DFT results

hydrogen interstitial (H_i) in a-In-Ga-Zn-O with In:Ga:Zn = 1:3:6, 154-atom model no. 5, EF = E_CBM, chemical potential from ½H2 by hybrid DFT (HSE06) (remark: a learned potential made the glass; not checked against measurements) => min. E_f over sites (charge state +1) -0.84 eV, formation energy at the most stable site in charge state -1 (hydride only at charge -1) 0.54 eV
5-layer stack of MoS2 in AbA BaB AcA CaC AcA stacking, site order: bottom to top, uppercase = anion by HSE06 on r²SCAN+rVV10 geometries (remark: not checked against measurements) => mean on-site electrostatic potential of layer 2 with respect to that of layer 1 (layers labeled from the bottom) 6.7 mV, mean on-site electrostatic potential of layer 3 with respect to that of layer 2 (layers labeled from the bottom) -51.1 mV, mean on-site electrostatic potential of layer 4 with respect to that of layer 3 (layers labeled from the bottom) -1.3 mV, mean on-site electrostatic potential of layer 5 with respect to that of layer 4 (layers labeled from the bottom) -6.5 mV
monoclinic hafnium dioxide [#14], H interstitial defect complexed with an Al-for-Hf substitution, charge +1, spin 1/2, about C1 symmetry, nucleus: Hf with 7 O at 2.01 to 2.29 Å, 2.13 Å from the atom with the most spin by hybrid DFT (HSE06) (remark: a lower, rearranged state exists) => site spin magnetisation (Voronoi-cell integration) -0.014 electrons, PAW-sphere s spin population of the atom -0.001 electrons, PAW-sphere p spin population of the atom -0.001 electrons, d-projected spin magnetization within the atom's PAW sphere -0.013 electrons
amorphous InGaZnO4 (cooled at 3 K/ps), Ga atom (bonded to 4 O; 3.33 Å from the defect) at interstitial H (charge +1; as a hydroxyl; nearest metals Zn at 2.4 Å, Zn at 2.5 Å, In at 2.6 Å, In at 2.8 Å and Ga at 3.3 Å) by DFT (r2SCAN) (remark: such values missed their lab check; a learned potential made the glass) => nuclear quadrupole coupling constant C_Q of ⁷¹Ga 22.0 MHz, asymmetry parameter η of the electric field gradient tensor 0.31
clean W(110) surface, MoO2Cl2 adsorbed on a full inhibitor layer of butanethiol (bound by BuSH → C4H9* + S* + ½ H2; 2.7 per nm²), cell footprint 1.48 nm², gas pressure set to 10 Pa by transition-state theory on rev-vdW-DF2//r²SCAN+rVV10 (remark: not checked against measurements; the adsorbed precursor is ionized, so this holds only at about one per cell; with estimated vibrations) => log₁₀ of the equilibrium fractional surface coverage of the undissociated molecule at 400 °C, reactions excluded -7.6
reaction NbBr5(g) + SiH4(g) → Nb(SiH3)Br4(g) + HBr(g) by transition-state theory with Eckart tunneling on ωB97M-V//ωB97X-D3(BJ) (remark: not checked against measurements) => log₁₀[k∞(100 °C)/(cm³ molec⁻¹ s⁻¹)] -28.9, log₁₀[k∞(200 °C)/(cm³ molec⁻¹ s⁻¹)] -25.5, log₁₀[k∞(300 °C)/(cm³ molec⁻¹ s⁻¹)] -23.3, log₁₀[k∞(400 °C)/(cm³ molec⁻¹ s⁻¹)] -21.7
HfSi2 (hafnium disilicide) [#63], Si-on-Hf antisite by r²SCAN + dilute-defect thermodynamics (remark: not checked against measurements) => effective defect formation energy in the stoichiometric compound at low temperature 1.72 eV
hydroxylated α-Al2O3(0001) surface (15.3 bridging OH nm⁻²), reaction O-H* + SiH2(NHtBu)2 → O-SiH2(NHtBu)* + tBuNH2 (first ligand exchange), 1.37 nm² surface cell by r²SCAN+rVV10 => new Si-O bond length in the product 1.62 Å
Cl at the [1-10]-tilt Σ3 (111) symmetric grain boundary in bcc Mo, taking the place of molybdenum atoms, 1.45 solute atoms per square nanometre by DFT (r2SCAN) => shortest Cl-Mo contact 2.34 Å, chlorine solute charge by Bader partitioning -0.94 e, Δδn (normal expansion, relative to clean GB) -0.09 Å
amorphous SiO2 with 4.1 OH per nm², (cyclopentadienyl)tris(dimethylamido)hafnium adsorbed on a full inhibitor layer of butylphosphonic acid (bound by BuPO3H2 + OH* → PC4H10O3* + H2O; 3.4 per nm²), less one molecule per cell,, 1.45 nm² cell, gas at 10 Pa by transition-state theory on rev-vdW-DF2//r²SCAN+rVV10 (remark: not checked against measurements; one patch of a glass that a learned potential made; the slab has a lower form; with estimated vibrations) => log₁₀ of the equilibrium fractional surface coverage of the undissociated molecule at 250 °C, reactions excluded -7.0
cyclo[CH2CH2CHCHCH] adsorbate on the Al-terminated (110) surface of Al3Ta by rev-vdW-DF2 => d_min(C–Al), adsorbate C to surface Al 2.19 Å, maximum C-C bond length within the adsorbate 1.56 Å
CoSi2 (cobalt disilicide) [#225], off-center Hf on the Co site by DFT (r2SCAN) => relaxation volume V_rel calculated with a supercell of 192 lattice sites 16.1 Å³, minimum interatomic distance between the defect atom and Si 2.46 Å, off-center displacement of the Hf defect atom 0.96 Å, Bader charge on the Hf point-defect atom 1.23 e
Zr5Sn4 [#193], r2SCAN-relaxed structure by r²SCAN + SOC => ρλ along the a axis at constant λ 33.2 ×10⁻¹⁶ Ω m², ρλ along the c axis at constant λ 15.6 ×10⁻¹⁶ Ω m², ρλ (constant λ, from direction-averaged σ) 24.2 ×10⁻¹⁶ Ω m²
ZrO2 in the amorphous state, one Ar atom by PBE0-D3(BJ) on r²SCAN+rVV10 geometries (remark: not checked against measurements; a learned potential made the glass) => insertion energy at the most favorable site (from the gas phase, negative when bound, median across 5 cells) 1.25 eV
pristine (100) surface of TiN, reaction [C2H5O]* + RuCp2 → C5H5* + [C2H5O]Ru(C5H5) (RuCp2 = bis(cyclopentadienyl)ruthenium) at a full inhibitor layer of ethanol (bound by EtOH → C2H5O* + ½ H2; 6.7 per nm²), 1.78 nm² supercell by optB88-vdW//r²SCAN+rVV10 (remark: not checked against measurements; from a constrained structure, not a true saddle) => TS energy relative to separated reactants 6.44 eV, activation barrier relative to the adsorbed state 7.05 eV
Si(100)-(2×1), with one H on each dimer atom, then modified (added HF: 2.5 per nm²), recoil ejection of SiF3 from the surface, kick along the outward normal to the group SiF3 as a whole, which has 1 Si-Si bond to the surface and whose Si lies 0.93 Å below the highest atom, 1.18 nm² cell at 0 K, one trajectory after a recoil of 4.07 eV by r²SCAN molecular dynamics => restoring force on the SiF3 group at t = 17.8 fs 1.75 eV/Å, restoring force on the SiF3 group at t = 37.3 fs 1.91 eV/Å, restoring force on the SiF3 group at t = 59.8 fs 1.85 eV/Å, restoring force on the SiF3 group at t = 91.3 fs 1.47 eV/Å, restoring force on the SiF3 group at t = 140.8 fs 0.33 eV/Å